rev-vdW-DF2//r2SCAN+rVV10 gives the etch step *RuF4 + *F → RuF5(g) (the Ru is an adatom, and takes F from the terrace) on Ru(0001) whose terrace holds 8.9 F atoms per nm² (1.01 nm² cell) (remark: not checked against measurements; the open-shell product is less sure) a ΔE_rxn (to separated products) of 3.06 eV and an energy of the desorbed gaseous product relative to its adsorbed state of 3.22 eV.

rev-vdW-DF2 gives CH3C(CH)O* → CH3C(C)O* + H* on Mo(110) (remark: not checked against measurements) a ΔrE for separately adsorbed species of -0.32 eV.